DFT results

ScMoO₂ (101̄0) (space group No. 166), 3.5 Å film
functional: rMS-RPBEl
N(E) within ~0.2 eV of EF: 0.656 states/eV per atom

Al₃BAs₂P₂ (space group No. 8)
functional: GFN1-xTB (tight binding)
incompressibility: 82 GPa